| Crystal | System | Functional | Remark | ²H NMR quadrupolar coupling parameter C_Q [MHz] | η (EFG) |
|---|---|---|---|---|---|
| amorphous InGaZnO4 of low density (5.24 g/cm³) | H atom (of a hydroxyl; nearest O at 0.968 and 2.52 Å; its O has Zn at 2.04 Å (which has 4 O), Zn at 2.18 Å (5 O), In at 2.24 Å (5 O)) at interstitial H (charge -1; as a hydroxyl; nearest metals Zn at 2.5 Å, In at 2.7 Å, Zn at 2.7 Å, Ga at 3.0 Å and Zn at 3.2 Å) | LAK on r²SCAN geometries | such values missed their lab check, which had only other elements; a learned potential made the glass; metals trap two of the electrons, and in HSE06 such forms are almost never as stable as charge +1; includes a lasting rearrangement of the glass | 0.302 | 0.02 |